InGaZnO$_4$ (amorphous, low density, 5.53 g/cm³), O atom (bonded to 2 In, 1 Ga and 1 Zn; 3.11 Å from the defect) at interstitial H (charge -1; as H on metal; nearest metals In at 1.7 Å, Ga at 2.9 Å, In at 2.9 Å, Ga at 3.4 Å and Ga at 3.5 Å) / HSE06 on r²SCAN geometries (remark: such values missed their lab check; a learned potential made the glass; usually not the lowest form at this charge; includes a lasting rearrangement of the glass) / C_Q(¹⁷O): -3.71 MHz